Calculated properties

Compound & Symmetry & Case & Method & d_min(S-W) [Å] & d_min(S-N) [Å] & S–vacancy distance (vacancy on the nearest ideal N site) [Å] \\
\hline
WN & Pm-3m & S trapped at a vacancy of N, S next to 4 W and 8 N & DFT (r2SCAN) & 2.26 & 2.92 & 0.00 \\